Calculations on Ru6Ge2Si (P-6) (-0.5% biaxial strain in the (0001) plane) with PW91 yield a DOS within ~0.2 eV of EF of 0.832 states/eV per atom, a ΔE vs. the undeformed cell of 0.891 meV atom⁻¹ and an avg. in-plane stress (+ = tension) of -1.979 GPa.